DFT results

Calculations on SbAs (R-3m) with r2SCAN+D4 yield an incompressibility of 30 GPa.

Calculations on YCo2GaO5 (P63/mmc) with DFT (r2SCAN) yield an incompressibility of 161 GPa.

With r2SCAN+U, we obtain for MgW2O6 (Pmn21) an incompressibility of 141 GPa.

With r2SCAN+U, we obtain for CaMn3V4O12 (C2/m, #12) an incompressibility of 211 GPa.